First-principles data

We ran vdW-DF3-opt2 on neutral antisite vanadium on the Ta sublattice (14-fold site) in Ta4 V3 [P6/mmm] (28-atom cell, V-rich) (remark: doubtful: it includes the strain energy of another functional's geometry) and found that its formation enthalpy is 0.15 eV.